With r2SCAN+SOC, we obtain for Nb2WGe6 [C222] a V/N of 15.8 Å³ per atom.

With DFT-PBEsol, we obtain for triclinic Al₂GaCu₈ [P1̄] a density of states within about 0.4 eV of the Fermi energy of 0.264 states/eV per atom.

Calculations on the (100) surface of Li5CuO4 [P-1] (6.6 Å film) with PBEsol+DMFT yield a largest screened d-shell local moment in the paramagnetic phase of 0.000 μB and a largest unscreened (instantaneous) d-shell local moment of 0.812 μB.

With DFT-r2SCAN, we obtain for the (112̄0) surface plane of trigonal Cd₂SSe [P3m1] (4.2 Å film) a surface energy of 0.32 J/m^2.

Calculations on the (110) surface of AgCu2GaS4 [Pmn21] (9.7 Å film) with r2SCAN+SOC yield a calculated bandgap energy of 0.00 eV.

Experiment gives undoped Si3N4 (γ, spinel, Fd-3m) a band gap of 5.05 eV (direct). Calculations on Mg substituting for Si (6-fold site) in gamma-Si3N4 [Fd-3m] (4.17% Mg) with DFT-HSE06 yield a calculated max. energy gap near EF of 4.274 eV and a calculated gap between the highest occupied and lowest unoccupied levels of 0.000 eV.

Calculations on monoclinic NbTa₃In₄O₁₆ [C2] with DFT-r2SCAN yield a mean separation ⟨d⟩ between tantalum and its 5 closest neighbors of 1.969 angstrom and a mean separation ⟨d⟩ between niobium and its 5 closest neighbors of 1.985 angstrom.

In the lab, Mg0.5Zn0.5O (alloy) shows a band gap of 4.5 eV (film, metastable solid solution). Calculations on a neutral Mg vacancy (site 2 of 2) in MgZnO2 [P-421m] (32-atom cell) with DFT-PBEsol yield a calculated max. energy gap near EF of 1.634 eV and a calculated gap between the highest occupied and lowest unoccupied levels of 0.000 eV.

Calculations on the (112̄0) surface plane of rhombohedral ZnAuMgBa [R3m] (9.4 Å film) with rev-vdW-DF2 yield a density of states within about 0.2 eV of the Fermi energy of 0.652 states/eV per atom.

Calculations on a neutral As interstitial in InGa4AsSb4 [Cm] (30-atom cell, from the pure elements) with GAM (remark: doubtful: it includes the strain energy of another functional's geometry) yield a formation energy of 3.42 eV.

With PET-OMat-S (machine-learned potential), we obtain for tetragonal AlIn₄P₄Sb [I4̄m2] a lowest ω_opt(Γ) (< 0 if imaginary) of 35.96 1/cm.

Calculations on a neutral vacant Nb site (Va_Nb) in rhombohedral NbTa₂VC₄ [R3m] (32-atom cell, from the pure elements) with PET-OMat-S (machine-learned potential) yield a formation energy of 3.98 eV.

Calculations on a neutral O interstitial (Oᵢ) in tetragonal ScYMg₁₄ [P4/mmm] (64-atom cell) with DFT (LDA) yield a density of states within about 0.4 eV of the Fermi energy of 0.463 states/eV per atom.

With HSE12, we obtain for monoclinic Ni₂Pd₃Fe [P2/m] (remark: doubtful: it relaxed to a cell whose proportions differ from the given one's by over 8%) a magnetic moment per atom of 1.02 Bohr magnetons per atom.

With DD-RSH-CAM, we obtain for Na2LaO6I [R-3] a calculated max. energy gap near EF of 6.543 eV and a calculated gap between the highest occupied and lowest unoccupied levels of 6.543 eV.

Calculations on orthorhombic CdMgCs₂SbAs [I2₁2₁2₁] with DFT-r2SCAN yield a mh* (harmonic average over directions) of 0.483 m0, a Voigt–Reuss–Hill shear modulus of 12.74 GPa, a VRH Young's modulus of 31.44 GPa, an alloy formation enthalpy from the P4̄m2 parent compounds Cs₂MgCdAs₂ and Cs₂MgCdSb₂ of 10.31 meV/atom, a νH of 0.234 and a speed of sound (longitudinal, polycrystalline) of 2.757 km/s.